First-principles data

## electron-impact ion-pair formation from gas-phase SiOF(OH) yielding SiOF⁺ and OH⁻
ωB97M-V//ωB97X-D3(BJ) results
remark: not checked against measurements
thermodynamic threshold energy at 0 K: 13.68 eV

## additional C atom in a-TaN, averaged over supercells, no ZPE correction
RPBE on rescaled r²SCAN geometries results
remark: not checked against measurements; leaves out a cell with no converged saddle; for H in metallic glasses such barriers are mostly above the measured ones; a learned potential made the glass
activation energy of permeation (per atom, from diamond): 3.23 eV

## zinc-blende Ge$_{0.5}$Si$_{0.5}$ [F$\bar{4}$3m], substitutional Ca on the Ge site, 1×10²⁰ cm⁻³ of off-center calcium in the -2 charge state, ordered host model, no scattering by free electrons or holes
r²SCAN + T-matrix and Boltzmann transport results
remark: this method missed its lab check on dopants that give free carriers; the real, disordered material conducts heat much less well; rough, as an atom is too loosely held to be harmonic
⟨τ$_{ph}$-def⁻¹⟩ at 0.5 THz: 0.10 ns⁻¹
⟨τ$_{ph}$-def⁻¹⟩ at 1 THz: 1.9 ns⁻¹
⟨τ$_{ph}$-def⁻¹⟩ at 1.5 THz: 22 ns⁻¹
⟨τ$_{ph}$-def⁻¹⟩ at 2 THz: 100 ns⁻¹
⟨τ$_{ph}$-def⁻¹⟩ at 3 THz: 160 ns⁻¹
⟨τ$_{ph}$-def⁻¹⟩ at 4 THz: 130 ns⁻¹

## Ga-substituted Al$_{0.67}$Sc$_{0.33}$N in the layered hexagonal phase, kept flat, with Ga at 8.33% cation-site occupancy, +3% biaxial strain relative to the wurtzite phase's (0001) plane, one Al$_{28}$Sc$_{16}$Ga$_4$N$_{48}$ SQS cell
r²SCAN+rVV10 results
Al effective coordination number: 4.2
mean bond length at Al sites: 1.936 Å
Sc effective coordination number: 4.7
mean bond length at Sc sites: 2.089 Å
Ga effective coordination number: 4.0
mean bond length at Ga sites: 1.963 Å

## organosilicate glass (SiCOH) with CH2 as a quarter of its bridges (modelled as Si32C16O48H32), one NO molecule, at one cell's lowest site, centred 2.93 Å from the nearest atom of the undisturbed glass, closest contact N to O 2.76 Å
PBE0-D3(BJ) on r²SCAN+rVV10 geometries results
remark: not checked against measurements; the glass is a bond-switching model; the search can miss sites where the gas takes an electron or reacts
dissolution energy (referenced to the free gas, negative if favorable): -0.28 eV

## amorphous indium gallium zinc oxide with an atomic ratio of In:Ga:Zn = 4:2:3, O atom (bonded to 3 In and 1 Ga; 2.50 Å from the defect) at interstitial H (charge +1; as a hydroxyl; nearest metals Ga at 2.4 Å, Zn at 2.5 Å, In at 2.5 Å, Zn at 2.7 Å and In at 2.7 Å)
HSE06 on r²SCAN geometries results
remark: such values missed their lab check; a learned potential made the glass; the sign means little, as η is near 1
¹⁷O quadrupole coupling constant (C_Q): -3.08 MHz

## low-density a-InGaZnO$_4$ (ρ = 5.53 g/cm³), H atom (neighbours Ga at 1.65 Å (which has 3 O), Zn at 1.75 Å (3 O); nearest O at 2.69 and 2.75 Å; H at 2.27 Å) at an O vacancy holding two H (charge +1; as two H on metals; the missing O was bonded to 2 In, 1 Ga and 1 Zn; nearest metals Ga at 1.7 Å, Zn at 2.0 Å, In at 2.6 Å, In at 2.9 Å and Ga at 3.1 Å)
r2SCAN meta-GGA results
remark: a learned potential made the glass; the structure isn't a minimum in HSE06; this form is never the stable one in HSE06
site-projected s spin magnetisation (PAW sphere): 0.010 electrons

## polar Pca2₁ HfO$_2$ containing Fe on 6.25% of cation sites together with compensating O-site vacancies on 1.56% of O sites, zero stress, single Hf$_{30}$Fe$_2$O$_{63}$ SQS, homogeneous polarization switching via the tetragonal phase
HSE06 on r²SCAN+rVV10 geometries results
remark: not checked against measurements; the tetragonal structure is distorted
polarization switching barrier: 56.5 meV per formula unit

## a-Si$_3$N$_4$ with 4.3 NH$_2$/nm² and 4.3 NH/nm², reaction N-H* + Hf(MeCp)2Me2 → N-Hf(MeCp)2Me* + CH4 (Hf(MeCp)2Me2 = dimethylbis(methylcyclopentadienyl)hafnium) at a full inhibitor layer of acetic acid (bound by AcOH + NH2* → C2H3O2* + NH3; 4.3 per nm²), A = 1.16 nm², P = 10 Pa
transition-state theory on optB88-vdW//r²SCAN+rVV10 results
remark: not checked against measurements; a spectator ligand has slipped on or left its metal; its edge-sharing tetrahedra may be unusually reactive; one patch of a glass that a learned potential made; the slab has a lower form; with estimated vibrations
log10 of the site-normalised net rate (s⁻¹) at 150 °C, parallel reactions not considered: -21.7
log10 of the site-normalised net rate (s⁻¹) at 250 °C, parallel reactions not considered: -18.2
log10 of the site-normalised net rate (s⁻¹) at 350 °C, parallel reactions not considered: -15.7

## gallium antimonide (GaSb), Zn interstitial, chemical potentials referenced to the elemental phases
r²SCAN+rVV10 with HSE06 band edges results
remark: an unsure finite-size correction; a lower state may be missing; not checked against measurements
formation energy (E$_F$ = E$_g$/2): 1.97 eV
energetically most favorable charge state, Fermi level halfway between VBM and CBM: 0.00 e

## surface reaction CH$_3$CH$_2$CH$_2$CH$_2$_ads → CH$_3$CH$_2$CH$_2$CH_ads + H_ads on single-crystal Rh(111)
rev-vdW-DF2 results
remark: not checked against measurements
reaction energy relative to isolated adsorbed species, without coadsorbate interactions: -0.30 eV

## a-SiO$_2$/a-InGaZnO$_4$ stack, O atom (bonded to 1 H at 0.98 Å, 1 Ga at 1.85 Å and 1 In at 2.29 Å; bonded to the added H; 2.0 Å into the amorphous InGaZnO4 from the interface) at an O vacancy with added H (charge +3; 1.2 Å into the amorphous InGaZnO4 from the interface) in a stack
PBEsol ΔSCF on HSE06 geometries results
remark: atoms' shifts narrowly missed their lab check; one small model of the interface; includes a wider rearrangement of the stack; atoms move off their sites; the passivant doesn't stay bonded at the defect
change in the same atom's O 1s binding energy on introducing the defect: 1.90 eV
O 1s chemical shift due to initial-state effects, relative to the same atom in the defect-free system: 1.17 eV
final-state contribution to the O 1s core-level shift relative to the same atom without the defect: 0.73 eV

## Ti on the Hf sublattice at the 180° domain boundary on (010) in polar orthorhombic HfO$_2$ (Pca2_1, No. 29), no sign change of the tetragonal X$_2$⁻ mode, polar layers in register, net charge 0, defect at fractional position (0, 0, 0) of the nonpolar parent, wall area 53 Å² per defect
r²SCAN+rVV10 results
distance from Ti to its nearest bonded neighbor at the lowest-energy domain-wall site: 1.88 Å
Q$_B$(Ti), lowest-energy site at the wall: 2.36 e
shortest titanium bond in the energetically preferred domain: 1.88 Å
Bader charge on Ti in the energetically favoured domain: 2.36 e

## α-alumina [R$\bar{3}$c], substitutional Ru on the Al site, global-minimum configuration found for each charge state
r2SCAN meta-GGA results
remark: not checked against measurements
relaxation volume ΔV$_{rel}$ of the +1 charge state, Fermi energy at the valence band edge: 6.4 Å^3
Ω$_{rel}$ for q = +1 with E$_F$ at the conduction-band minimum: 14.3 Å^3

## surface reaction CH$_2$C(CH)CH$_2$_ads → CH$_2$C(C)CH$_2$_ads + H_ads on single-crystal Ru(0001)
harmonic transition-state theory on RPBE//rev-vdW-DF2 results
log10(k$_f$/s⁻¹) at 200 °C: 10.8
log10(k$_f$/s⁻¹) at 300 °C: 11.2
log10(k$_f$/s⁻¹) at 400 °C: 11.5
log10 of the backward rate constant in site⁻¹ s⁻¹ at 300 °C and unit coverages: 8.0

## the reaction Rh(Cp)* → Rh* + (Cp)* on Al/Rh-terminated RhAl(110)
RPBE//rev-vdW-DF2 results
remark: this method puts whole depositions too far uphill
reaction energy relative to isolated adsorbed species, without coadsorbate interactions: 1.15 eV

## a-In-Ga-Zn-O (In:Ga:Zn = 1:1:4) containing an O_i defect, defect charge state -1, O forming bonds of 1.89 Å with Ga and of 1.95 and 1.95 Å with Zn
r2SCAN meta-GGA results
remark: a learned potential made the glass
q$_{Bader}$ of that O: -1.14 e

## gas-phase dissociative ionization e⁻ + TiCp2Cl2 → TiCp2Cl + Cl⁺ + 2 e⁻
r²SCAN-D4//ωB97X-D3(BJ) results
remark: not checked against measurements
thermodynamic threshold energy at 0 K: 16.35 eV

## gas-phase DI channel e⁻ + MoO$_2$F → 2e⁻ + MoOF⁺ + O
r²SCAN-D4//ωB97X-D3(BJ) results
remark: not checked against measurements
thermodynamic threshold energy at 0 K: 15.10 eV

## neutral complex [Co(HO$_2$)(H$_2$O$_2$)(O$_2$)(H$_2$O)$_3$] in water, octahedral, quintet, ligand bound by 2 O and 1 OH, protonated at O ×2 and coordinated O; ligand, in any protonation state: peroxide
B3LYP-D4/C-PCM with no outer waters results
remark: a ligand is largely a radical, so the oxidation state is only formal
shortest Co–O(ligand) bond length: 1.982 Å
longest bond length from Co to the ligand's O: 2.069 Å
bond length from Co to the ligand's OH: 2.310 Å
shortest Co–O$_w$ bond distance: 2.126 Å
longest Co–O(H2O) bond: 2.176 Å

## aqueous [Al(C5H8NO4)(OH)(H2O)4]⁺, octahedral, singlet, ligand bound by 1 carboxyl O, protonated at amine N; ligand, in any protonation state: L-glutamate
ωB97M-V/SMD//B3LYP-D4 with no outer waters results
Al–ligand Wiberg bond order (carboxyl O donor): 0.40
WBI of the Al–O(hydroxide) bond: 0.58
lowest Al–H2O bond order (Wiberg): 0.32
largest Wiberg index between aluminum and any aqua ligand: 0.36

## the gas-phase dissociation nPrSH → CH3CH2CH2S + H, parent molecule: 1-propanethiol
ωB97M-V//ωB97X-D3(BJ) results
remark: not checked against measurements
bond dissociation energy at 0 K: 3.67 eV

## gas-phase ion-pair formation e⁻ + Mo(EtCp)2 → Mo(EtCp)⁺ (rearranged) + EtCp⁻ + e⁻
ωB97M-V//ωB97X-D3(BJ) results
remark: not checked against measurements
thermodynamic threshold energy at 0 K: 9.38 eV

## amorphous indium gallium zinc oxide with an atomic ratio of In:Ga:Zn = 5:1:6, In atom (bonded to 5 O; to 6 O without the defect; 2.25 Å from the defect) at an O vacancy (charge +2; the missing O was bonded to 4 In; nearest metals In at 1.8 Å, In at 2.2 Å, In at 2.2 Å, In at 2.8 Å and In at 3.6 Å)
LAK on r²SCAN geometries results
remark: such values missed their lab check, which had only other elements; a learned potential made the glass; includes a lasting rearrangement of the glass
¹¹⁵In NMR quadrupolar coupling parameter C_Q: 166 MHz